With PBEsol, we obtain for the neutral Hf vacancy (VHf) in C49 HfGe2 (Ge-rich case, periodic cell with 30 atoms) a formation enthalpy of 0.72 eV. Calculations on a neutral P vacancy (site 2 of 3) in GaAlPAs [Pmm2] (24-atom cell, from the pure elements) with vdW-DF-cx (remark: doubtful: it includes the strain energy of another functional's geometry) yield a formation enthalpy of 3.12 eV.